Calculated properties

Si(100)-(2×1), with one OH and one H on each dimer, and every OH on the same side of the row, band of the symmetric Mo-O stretch of O bonded to Mo (one mode per cell) at the reacting site after the step O-H* + MoO2Cl2 → O-MoO2Cl* + HCl, 1.2 nm² cell by PBEsol (remark: not checked against measurements; the product may have lower forms) -> IR intensity per cell with the field normal to the surface 0.5 km/mol
AlN(10-10), with one NH2 on each top Al and one H on each top N, band of the rock of CH3 bonded to N (mixed with the rock of CH3 bonded to C; the lower in wavenumber of 2 such; 4 modes per cell) at the reacting site after the step N-H* + Hf(NEtMe)4 → N-Hf(NEtMe)3* + HNEtMe, 0.9 nm² cell by r2SCAN+rVV10 (remark: not checked against measurements; noisy force constants; the product may have lower forms) -> IR intensity per cell with the field normal to the surface 3.7 km/mol
α-cristobalite SiO2(101) surface with 4.9 single silanol groups per nm², band of the bend of OH bonded to Si (mixed with the Si-O stretch of OH bonded to Si; motion of the slab's own bonds; 2 modes per cell) at the reacting site before the step O-H* + HfBr4 → O-HfBr3* + HBr, cell area 1.6 nm² by r2SCAN+rVV10 (remark: not checked against measurements) -> IR intensity per cell with the field normal to the surface 2.3 km/mol
amorphous InGaZnO4 slab bearing 6.9 OH per square nanometer of surface, band of the bend of OH bonded to Ga and In (the lower in wavenumber of 2 such; one mode per cell) at the reacting site before the step O-H* + O-SiH3* → (O)2SiH2* + H2 (earlier: SiH3(NiPr2) binds at O-H and loses NiPr2 as HNiPr2), cell area 1.2 nm² by PBEsol (remark: not checked against measurements; one small patch, and a learned potential made the glass; less sure, as it couples to atoms that were held; rough, from few k-points) -> IIR per cell (in-plane, x + y) 22 km/mol
β-Si3N4(0001) with OH and NH coverages of 6.0 and 6.0 nm⁻², band of the Si-O stretch of OH bonded to Si (3 modes per cell) at the reacting site before the step O-H* + HfCl4 → O-HfCl3* + HCl, cell area 1.5 nm² by r2SCAN+rVV10 (remark: not checked against measurements) -> IR intensity per cell with the field normal to the surface 100 km/mol
clean Ru(0001) surface, band of the bend of CH bonded to two C and Ru (the 6th highest in wavenumber of 6 such; 2 modes per cell) at the reacting site before the step C5H5* + H* → CpH (earlier: CpH dissociates at a bond to H), cell area 1.0 nm² by PBEsol (remark: not checked against measurements) -> IR intensity per cell with the field normal to the surface 11 km/mol
bare Mo(110), band of the Ga-C stretch of CH3 bonded to Ga (one mode per cell) at the reacting site after the step GaMe3 → GaMe2* + Me*, 1.1 nm² cell by PBEsol (remark: not checked against measurements; the product may have lower forms) -> IR intensity per cell with the field normal to the surface 6.2 km/mol
one-third dissociated H2S monolayer on zinc-blende ZnS(110) (one molecule per surface Zn, fragments SH and H), band of the free S-H stretch of weakly hydrogen-bonded SH2 bonded to Zn (one mode per cell) at the reacting site after the step S-H* + HfCl4 → S-HfCl3* + HCl, cell area 1.2 nm² by rev-vdW-DF2 (remark: not checked against measurements; the product may have lower forms) -> IR intensity per cell with the field normal to the surface 0.1 km/mol
clean Rh(111) surface, band of the C-H stretch of CH bonded to two C and Ru (5 modes per cell) at the reacting site after the step RuCp2 → Ru(C5H5)* + C5H5*, cell area 1.0 nm² by r2SCAN+rVV10 (remark: not checked against measurements; the product may have lower forms) -> IR intensity per cell with the field normal to the surface 2.0 km/mol
Ir(111) with a (2×2) O adlayer at quarter-monolayer coverage in fcc hollows, band of the scissor of CH2 bonded to two C (the higher in wavenumber of 2 such; one mode per cell) at the reacting site after the step Ru(EtCp)2 → C14H17Ru* + H* (Ru(EtCp)2 dissociates at a C-H bond of an ethyl's CH3), cell area 1.0 nm² by PBEsol (remark: not checked against measurements; the product may have lower forms) -> IR intensity per cell with the field normal to the surface 0.3 km/mol
hydroxylated α-Al2O3(0001), with 15.3 bridging OH per nm², band of the bend of OH bonded to two Al and Ru (the higher in wavenumber of 2 such; one mode per cell) at the reacting site after the step Ru(dmbd)(CO)3 → Ru(dmbd)(CO)2* + CO (dmbd = 2,3-dimethylbutadiene), 1.4 nm² cell by r2SCAN+rVV10 (remark: not checked against measurements; the product may have lower forms) -> IR intensity per cell with the field normal to the surface 45 km/mol
bare InP(110), band of the symmetric C-H stretch of CH3 bonded to Si (3 modes per cell) at the reacting site after the step SiMe3(NMe2) → SiMe3* + NMe2*, 1.5 nm² cell by r2SCAN+rVV10 (remark: not checked against measurements; the product may have lower forms) -> IR intensity per cell with the field normal to the surface 2.8 km/mol
Ge(100)-(2×1), with one OH and one H on each dimer, and every OH on the same side of the row, band of the O-H stretch of weakly hydrogen-bonded OH bonded to Ge and Hf (one mode per cell) at the reacting site after the step O-H* + HfCl4 → O-HfCl3* + HCl, 1.3 nm² cell by PBEsol (remark: not checked against measurements; the product may have lower forms; rough, from few k-points) -> IIR per cell (in-plane, x + y) 18 km/mol
clean Al(111) surface, band of the rock of CH3 bonded to N (the 3rd highest in wavenumber of 3 such; one mode per cell) at the reacting site before the step SiMe3* → SiMe2* + Me* (earlier: SiMe3(NMe2) dissociates at its bond to NMe2), cell area 1.1 nm² by r2SCAN+rVV10 (remark: not checked against measurements) -> IR intensity per cell with the field normal to the surface 0.0 km/mol